Simulation summary

With r2SCAN, we obtain for the tantalum niobium nitride Ta5NbN3 (space group Cm, #8) (+2% biaxial strain in the (001) plane, other dimensions held) a density of electronic states g(E) within roughly 0.2 eV on either side of the Fermi level of 0.347 states/eV per atom, an E_strained − E_unstrained of 20.48 meV/atom and a ⟨σ_∥⟩ (tension positive) of 12.11 GPa.

Calculations on EuGeN2 (space group P3m1, #156) (+1% biaxial strain in the (0001) plane) with PBEsol yield an average band velocity magnitude at E_F of 0.940 10⁵ m/s, a largest local spin magnetic moment μ_spin of 6.365 Bohr magnetons, an E_strained − E_unstrained of 0.782 meV/atom and a ⟨σ_∥⟩ (tension positive) of 0.854 GPa.

With PBE, we obtain for K2Ge2Se5 (space group P21/m) (+6.75% shear strain between [001] and [010]) a shear stress of 0.162 GPa.

With PBE, we obtain for Hf2VCN2 (space group P3m1, #156) a density of electronic states g(E) within roughly 0.2 eV on either side of the Fermi level of 0.392 states/eV per atom, a direction-averaged Drude plasma frequency of 4.262 eV, a free-carrier plasma energy in the ab plane of 4.725 eV, a free-carrier plasma energy in the c direction of 3.136 eV, a ⟨ρλ⟩ (orientational average) of 12.25 10⁻¹⁶ Ω m² and a product of resistivity and electron mean free path in the ab plane of 9.801 10⁻¹⁶ Ω m².

Calculations on CaCd2P2 (space group P-3m1) (+2% biaxial strain in the (0001) plane, other dimensions held) with GLLB-SC yield a direction-averaged hole mass m_h (harmonic mean) of 0.467 m0.

With PBEsol, we obtain for FeMoPBi (space group P3m1, #156) a cell parameter a of 3.305 Å, a c-axis lattice parameter of 6.843 Å, a ρ_calc of 10.05 g/cm³, a mean nearest-neighbour distance of 2.418 Å, a shortest Mo nearest-neighbour distance of 2.429 Å and a first-shell Mo bond distance (max.) of 2.900 Å.

Calculations on ZrNbSi2 (space group Pmmm) (at 7.5 GPa) with PBE (remark: without LO-TO splitting) yield a highest-frequency Γ mode without LO–TO splitting of 405 cm-1.

With PET-MAD-S 1.6+D3(BJ) (machine-learned potential), we obtain for ordered Sc0.4In0.2Al0.4N (space group C2/m, #12) a cell volume per atom of 10.2 Å^3/atom.